Calculated properties

Formula	Symmetry	Method	Result
Hf3AlB8	P6/mmm	r2SCAN meta-GGA	calculated band gap with spin-orbit coupling 0.00 eV
ZrTi4Ga2	Cmmm	r2SCAN meta-GGA	volume 17.7 Å³ per atom
YbCo3	R-3m	r2SCAN meta-GGA	states at Fermi level with spin-orbit coupling 1.45 per eV per atom
Cs2Ac2NpS6	C2/m	r2SCAN+rVV10	sizes of spin moments (with spin-orbit coupling, Np) 2.79 μB; net spin moment (with spin-orbit coupling) 2.87 μB per formula unit